Calculated properties

With r2SCAN, we obtain for Cd substituting for Al (site 2 of 3) in Y2MnPt3Al4 (space group C222) (1 in 12) a substitution energy of 1.5 eV.
With r2SCAN, we obtain for a neutral Hf-on-Cu antisite defect (11-fold site) in Sr-Hf-Cu-Al compound SrHfCu₄Al₂ (space group P6̄m2) (relative to the pure elements, supercell of 32 atoms) a formation energy of 1.8 eV.
Calculations on the Ta-Mo-Co-Pt compound TaMoCo₅Pt (space group P1) with PET-OMat-S (machine-learned potential) yield a volume of 12 Å³ per atom.
Calculations on Zn substituting for Cd in MgCdGe2P4 (space group I-4) (1 in 5) with HISS yield a computed widest gap near the Fermi level of 2.387 eV and a computed gap between filled and empty levels of 2.387 eV.
With HSE06, we obtain for NaMoO2 (space group P-1) a computed widest gap near the Fermi level of 1.767 eV and a computed gap between filled and empty levels of 1.767 eV.
With PBEsol+DMFT, we obtain for a (10-10) film of FeGa2Al6 (about 12 Å thick (on the ordered crystal's own axes)) a largest lasting moment of a d shell in the paramagnet of 0.465 μB, a largest instantaneous moment of a d shell of 1.660 μB and a mass enhancement of the quasiparticles of 1.477.
Calculations on a (0001)-oriented surface of Nb-V-Sn compound Nb₄VSn₂ (space group R3̄m) (t_film = 13.1 Å) with r2SCAN yield a mean distance to the nearest neighbour of 2.668 Å, a distance between the film's outermost nuclei of 11.88 Å and a shortest distance between two atoms of 2.438 Å.
Calculations on an Ag substitutional on Ge in thortveitite-type Sc₂Ge₂O₇ (substituted fraction x = 1/6) with HSE06 yield a computed widest gap near the Fermi level of 2.736 eV, a computed gap between filled and empty levels of 2.525 eV, a net spin moment of the cell of 1 μB and a largest spin moment on one atom of 0.787 μB.
With SevenNet-0 (machine-learned potential), we obtain for Sr4Li4Cu3AgO8 (space group Pm) a transverse speed of sound in a polycrystal of 2.018 km/s and an elastic Debye temperature of 275.1 K.
With optPBE-vdW, we obtain for the neutral H self-interstitial in CsH₄AlO₂F₄ (space group C2/c) (supercell of 24 atoms) (remark: doubtful: differences from other cells or methods may come from unequal k-meshes, smearings or other settings) a largest spin moment on one atom of 0.381 μB.
With PBEsol, we obtain for a neutral Te-on-Ga antisite defect (site 1 of 2) in indium gallium telluride In₅Ga₃Te₈ (space group I4/mmm) (relative to the pure elements, supercell of 32 atoms) (remark: doubtful) a formation energy of 0.4 eV.
With PBEsol, we obtain for a (101̄1)-oriented surface of V-Fe compound V₆Fe₇ (space group R3̄m) (t_film = 3.9 Å) (remark: doubtful) a density of states within about 0.2 eV of the Fermi level of 1.300 states/eV per atom, a spin polarisation near the Fermi level of -6.03 % and a largest spin moment on one atom of 2.561 μB.
With vdW-DF3-opt1, we obtain for the (111) surface of L12 TaRh3 (space group Pm-3m) (4.4 Å film) a computed band gap of 0.0 eV.
Calculations on a Mg substitutional on Ti (site 2 of 2) in Ti₄InC₂P (space group P6̄m2) (substituted fraction x = 1/16) with r2SCAN+D3(BJ)-ATM yield a density of states within about 0.4 eV of the Fermi level of 0.464 states/eV per atom.
With SevenNet-0 (machine-learned potential), we obtain for Ce₂SO₃ (space group Pn3̄m) a formation energy of -2.7 eV per atom.
Calculations on a Cu substitutional on Mn in scandium manganese titanium oxide Sc₂MnTiO₆ (space group R3) (substituted fraction x = 1/4) with HSE06 (remark: doubtful) yield a computed widest gap near the Fermi level of 2.542 eV, a computed gap between filled and empty levels of 0.484 eV, a net spin moment of the cell of 14 μB and a largest spin moment on one atom of 4.503 μB.